DFT results

According to HSE06 hybrid DFT, LaCrO3 (Pnma) (no spin) has a computed band gap of 0.00 eV. Experimentally, LaCrO3 (orthorhombic, Pnma) has an optical gap of 3.4 eV (optical measurement).

At the HSE06@PBE level, Cs2TlBiBr6 (Fm-3m) (-2.25% biaxial strain in the (001) plane, other dimensions held) shows a computed band gap of 1.90 eV.

According to DFT (PBEsol), hexagonal W<sub>4</sub>TaN<sub>5</sub> (P-6m2) has a computed band gap of 0.00 eV.

At the DFT (PBE) level, a sheet of Cd<sub>2</sub>PCl (+2.4% uniaxial strain in its plane, at right angles to a shortest lattice vector) shows a computed band gap of 0.00 eV.

At the HSE06 hybrid DFT level, orthorhombic MoW<sub>2</sub>Si<sub>6</sub> (C222) (+4.5% uniaxial strain along [100], other dimensions held) shows a computed band gap of 0.34 eV.

According to r2SCAN meta-GGA, gamma′-Fe<sub>4</sub>C (Pm-3m) (no spin) has a computed band gap of 0.00 eV.

According to HSE06@PBE, Zn5S3Te2 (C2) has a computed band gap of 2.54 eV.

At the HSE06 hybrid DFT level, a sheet of MoSTe shows a computed band gap of 1.50 eV.

According to DFT (PBE), orthorhombic SnSi<sub>3</sub>C<sub>2</sub>Ge<sub>2</sub> (Cmm2) (at 5 GPa) has a computed band gap of 0.00 eV.

At the GW (G₀W₀@PBE) level, rock-salt PbTe (Fm-3m) shows a computed band gap of 1.10 eV. As measured, PbTe (Fm-3m) has a band gap of 0.3 eV (rock-salt).

According to DFT (PBEsol), orthorhombic WTiAs<sub>2</sub> (Imm2) has a computed band gap of 0.00 eV.

At the DFT (PBEsol) level, hexagonal AlIrTh (P-62m) (on the lattice of ThIrGa) shows a computed band gap of 0.00 eV.